[r²SCAN] Zn2SiO4 (I-42m, tetragonal): largest longitudinal piezoelectric stress constant = 0.54 C/m², maximum longitudinal piezoelectric coefficient d33* = 5.2 pC/N, maximum shear piezoelectric response d_shear = 11.9 pC/N, unsigned hydrostatic piezo coefficient dh = 0.0 pC/N, max. longitudinal piezo voltage constant g = 84.0 mV m/N, largest squared electromechanical coupling coefficient for thickness vibration = 2.7 %
[r²SCAN] Ru3Ti2As2 (R3m, rhombohedral): largest longitudinal piezoelectric stress constant = 0.53 C/m², maximum longitudinal piezoelectric coefficient d33* = 2.9 pC/N, maximum shear piezoelectric response d_shear = 6.2 pC/N, unsigned hydrostatic piezo coefficient dh = 0.6 pC/N, max. longitudinal piezo voltage constant g = 6.2 mV m/N, largest squared electromechanical coupling coefficient for thickness vibration = 0.2 %
[r2SCAN+rVV10 and r2SCAN] Bi2TeSe2 (R3m, rhombohedral): largest longitudinal piezoelectric stress constant = 0.46 C/m², maximum longitudinal piezoelectric coefficient d33* = 14.4 pC/N, maximum shear piezoelectric response d_shear = 25.2 pC/N, unsigned hydrostatic piezo coefficient dh = 11.9 pC/N, max. longitudinal piezo voltage constant g = 88.8 mV m/N, largest squared electromechanical coupling coefficient for thickness vibration = 3.6 %
[r2SCAN+rVV10 and r2SCAN] CdZn3Te4 (P-43m): largest longitudinal piezoelectric stress constant = 0.01 C/m², maximum longitudinal piezoelectric coefficient d33* = 0.2 pC/N, maximum shear piezoelectric response d_shear = 0.4 pC/N, unsigned hydrostatic piezo coefficient dh = 0.0 pC/N, max. longitudinal piezo voltage constant g = 2.2 mV m/N, largest squared electromechanical coupling coefficient for thickness vibration = 0.0 %